Computed values

gas-phase dissociation ZnH(OiPr)⁺ → ZnH + OiPr⁺ (rearranged) by ωB97M-V//ωB97X-D3(BJ) (remark: not checked against measurements; unsure, as CCSD(T) disagrees) → dissociation energy at 0 K 0.33 eV
unimolecular decomposition of NbF⁻ to Nb and F⁻ in vacuum by ωB97M-V//ωB97X-D3(BJ) (remark: not checked against measurements; a ground state's spin is unsure) → dissociation energy at 0 K 3.46 eV
gas-phase fragmentation [W(CO)5(OH2)]⁺ → [W(CO)4(OH2)]⁺ + CO by ωB97M-V//ωB97X-D3(BJ) (remark: not checked against measurements; far from the other functionals) → dissociation energy at 0 K 1.52 eV
gas-phase dissociation GaMe2(OtBu)⁻ → GaMe2 + OtBu⁻ by ωB97M-V//ωB97X-D3(BJ) (remark: not checked against measurements; the ion is at best metastable) → dissociation energy at 0 K 2.33 eV
the gas-phase dissociation CrO2Me2⁻ → CrO2Me + CH3⁻ by ωB97M-V//ωB97X-D3(BJ) (remark: not checked against measurements; unsure, as CCSD(T) disagrees; the double hybrid and the other functionals disagree) → dissociation energy at 0 K 4.96 eV
the gas-phase dissociation NbH4⁻ → NbH3 + H⁻ by ωB97M-V//ωB97X-D3(BJ) (remark: not checked against measurements; a structure keeps a stray imaginary mode) → dissociation energy at 0 K 3.71 eV
gas-phase dissociation SiF(NMe2)2⁺ → Si(NMe2)2 + F⁺ by ωB97M-V//ωB97X-D3(BJ) (remark: not checked against measurements) → dissociation energy at 0 K 16.23 eV
breakup of the free negative ion SnCl3I⁻ into SnCl3 and I⁻ fragments by ωB97M-V//ωB97X-D3(BJ) (remark: not checked against measurements) → dissociation energy at 0 K 2.02 eV
gas-phase dissociation ZnEt(SiMe3)⁻ → Zn(SiMe3)⁻ + C2H5 by ωB97M-V//ωB97X-D3(BJ) (remark: not checked against measurements; the ion is at best metastable) → dissociation energy at 0 K 1.62 eV
OH⁻ + Fe(OH) fragmentation channel of gas-phase Fe(OH)2⁻ by ωB97M-V//ωB97X-D3(BJ) (remark: not checked against measurements; a ground state's spin is unsure) → dissociation energy at 0 K 4.03 eV
gas-phase dissociation Pt(acac)⁻ → Pt⁻ + acac, acac: acetylacetonato by ωB97M-V//ωB97X-D3(BJ) (remark: not checked against measurements) → dissociation energy at 0 K 2.15 eV
the gas-phase dissociation ZrOBr⁺ → ZrO + Br⁺ by ωB97M-V//ωB97X-D3(BJ) (remark: not checked against measurements; a ground state's spin is unsure; spin-contaminated) → dissociation energy at 0 K 8.69 eV
gas-phase dissociation SnMe3(NHtBu)⁻ → SnMe3 + NHtBu⁻ by ωB97M-V//ωB97X-D3(BJ) (remark: not checked against measurements; the ion is at best metastable) → dissociation energy at 0 K 1.77 eV
breakup of the free negative ion VH3⁻ into VH2 and H⁻ fragments by ωB97M-V//ωB97X-D3(BJ) (remark: not checked against measurements) → dissociation energy at 0 K 2.97 eV
unimolecular decomposition of OsI⁻ to Os and I⁻ in vacuum by ωB97M-V//ωB97X-D3(BJ) (remark: not checked against measurements; includes a large, rough spin-orbit shift) → dissociation energy at 0 K 1.18 eV
O loss from TeO2Br2⁺ to give TeOBr2⁺ in the gas phase by ωB97M-V//ωB97X-D3(BJ) (remark: not checked against measurements; unsure, as CCSD(T) disagrees) → dissociation energy at 0 K 1.20 eV
the gas-phase dissociation AlMe2(SiMe3)⁺ → AlMe(SiMe3) + CH3⁺ by ωB97M-V//ωB97X-D3(BJ) (remark: not checked against measurements) → dissociation energy at 0 K 5.73 eV
the gas-phase dissociation Ni(iPr-amd)⁺ → Ni⁺ + iPr-amd, iPr-amd: N,N'-diisopropylacetamidinato by ωB97M-V//ωB97X-D3(BJ) (remark: not checked against measurements) → dissociation energy at 0 K 4.52 eV
SiF2(SH) + F⁺ dissociation channel of isolated SiF3(SH)⁺ by ωB97M-V//ωB97X-D3(BJ) (remark: not checked against measurements) → dissociation energy at 0 K 13.66 eV
gas-phase dissociation GaF3(SMe2)⁻ (in loosely held pieces) → GaF3⁻ + Me2S by ωB97M-V//ωB97X-D3(BJ) (remark: not checked against measurements) → dissociation energy at 0 K 0.59 eV
H loss from SiH(NH2)2⁺ to give Si(NH2)2⁺ in the gas phase by ωB97M-V//ωB97X-D3(BJ) (remark: not checked against measurements) → dissociation energy at 0 K 4.12 eV
reaction SnH2(SiH3)⁺(g) → SnH2(g) + SiH3⁺(g) by ωB97M-V//ωB97X-D3(BJ) (remark: not checked against measurements) → dissociation energy at 0 K 2.59 eV
gas-phase dissociation NbCl4(SMe)⁻ → NbCl4 + SMe⁻ by ωB97M-V//ωB97X-D3(BJ) (remark: not checked against measurements) → dissociation energy at 0 K 3.34 eV
gas-phase dissociation ZnH(OMe)⁻ → ZnH⁻ + OCH3 by ωB97M-V//ωB97X-D3(BJ) (remark: not checked against measurements; the ion is at best metastable) → dissociation energy at 0 K 2.72 eV